First-principles data

When the (001) surface of LaNiRuSi2 (lanthanum nickel ruthenium silicide) (I-4m2, tetragonal) (half a layer of La termination above Si) is calculated with r²SCAN, the outward displacement of the outermost La atoms relative to the slab centre is -0.33 Å. We ran r2SCAN with HSE06 band edges on S on O's site in witherite (BaCO3) (Pnma) (site 4c at 0.09 0.25 0.6) (remark: further charges may be stable) and found that its ZPL position for electron capture by a center of charge +1 is 5.02 eV, its Franck–Condon shift for electron capture at charge +1 is 0.97 eV, its mean phonon energy ħω for electron capture at q = +1 is 72 meV, its lower limit of the Huang-Rhys parameter for electron capture at q = +1 is 13.5, its classical energy barrier to non-radiative electron capture by the defect in charge state +1 is 4.21 eV and its PL peak position for radiative electron capture by the +1 charge state is 4.05 eV. When a random substitutional alloy of Co2FeGa0.5Si0.5 (Fm-3m, cubic) is calculated with r²SCAN, the mean nearest-neighbour Co–Ga distance is 2.46 Å and the mean nearest-neighbour Co–Si distance is 2.41 Å. We ran r²SCAN on the (010) surface of Y2RhSi2 (C2/m) (ending in Y2RhSi2 over Y2RhSi2) and found that its outward displacement of the outermost Y atoms relative to the slab centre is -0.04 Å, its outward displacement of the outermost Rh atoms relative to the slab centre is -0.21 Å and its outward displacement of the outermost Si atoms relative to the slab centre is 0.00 Å.